Computed values

According to PBE0-D3(BJ) on r²SCAN+rVV10 geometries, one H2 molecule in normal-density SiO2 continuous random network generated by bond switching (remark: not checked against measurements; the glass is a bond-switching model) has a solution energy at the lowest site (from the free gas, negative if bound, median over 5 cells) of -0.15 eV.